According to r2SCAN+rVV10, a slab model of the monoclinic ZrO2 (010) surface (P21/c, free-standing, 6 cation layers) (biaxially strained by -1.5%, no adsorbates) (remark: not checked against measurements) has a surface energy (mean of both faces, relative to the equally strained crystal) of 1.60 J/m2, an energy relative to the bulk monoclinic (P21/c) phase without strain of 443.4 meV per cation, an energy of the equally strained crystal that it was cut from relative to the bulk monoclinic (P21/c) phase without strain of 11.2 meV per cation and a magnitude of the difference between its faces' vacuum levels of 0.00 eV.
At the one-shot HSE06 on r2SCAN+rVV10 orbitals and geometries level, a slab model of the antipolar orthorhombic Pbca HfO2 (001) surface (free-standing, 6 cation layers) (Miller indices referred to a 10.0 × 5.2 × 5.0 Å cell, under -3% biaxial strain, clean surfaces) (remark: not checked against measurements) shows a surface energy (mean of both faces, relative to the equally strained crystal) of 1.83 J/m2, an energy relative to the bulk monoclinic (P21/c) phase without strain of 627.1 meV per cation and an energy of the equally strained crystal that it was cut from relative to the bulk monoclinic (P21/c) phase without strain of 160.2 meV per cation.
According to r2SCAN on r2SCAN+rVV10 geometries, a Pca2_1 Hf0.5Zr0.5O2 (010) slab in vacuum (6 cation layers) (polarization along c, alternating Hf/Zr cation planes, 1×2 cell, bare surfaces) (remark: not checked against measurements; it may have no barrier to the lower form; only metastable) has a surface energy (mean of both faces) of 1.96 J/m2, an energy relative to the bulk monoclinic (P21/c) phase of 596.6 meV per cation and a magnitude of the difference between its faces' vacuum levels of 0.00 eV.
At the LDA on r2SCAN+rVV10 geometries level, a substrate-free (-201) film of beta-Ga2O3 (C2/m) made up of 10 cationic layers (indexed with a = 12.2 Å, b = 3.0 Å, c = 5.8 Å, no adsorbates) (remark: not checked against measurements) shows a surface energy (mean of both faces) of 1.07 J/m2, an energy relative to the bulk β (C2/m) phase of 150.3 meV per cation and a magnitude of the difference between its faces' vacuum levels of 0.00 eV.
At the r2SCAN+rVV10 level, a substrate-free alpha-Al2O3 film (R-3c corundum) with (01-12) orientation and 8 layers of cations (indexed with a = 4.8 Å, b = 4.8 Å, c = 13.0 Å, no adsorbates) (remark: not checked against measurements) shows a surface energy (mean of both faces) of 2.19 J/m2, an energy relative to the bulk α (corundum, R-3c) phase of 414.9 meV per cation and a magnitude of the difference between its faces' vacuum levels of 0.00 eV.
At the optB88-vdW//rev-vdW-DF2 level, the (221) surface of CoSi2 [Fm-3m] (outer planes as cut: Co/Si2/Co/Si2 at depths of 0.0/0.4/0.9/1.3 Å) (remark: not checked against measurements) shows a surface energy (at mid-range chemical potentials) of 2.02 J/m2.